vdW-DF predicts that Ti substituting for Cr in trigonal YCr2O6 (yttrium chromium oxide) (#162) (1 in 6) has a density of states within about 0.4 eV of the Fermi energy of 0.402 states/eV per atom, a spin polarization ratio near the Fermi energy of 99.95 %, a net magnetic moment of the simulation cell (spin only) of 7 Bohr magnetons and a largest on-site spin moment of 1.497 Bohr magnetons.

r2SCAN+SOC gives trigonal Ga3N2As (#156) a density of states within about 0.4 eV of the Fermi energy of 0.080 states/eV per atom.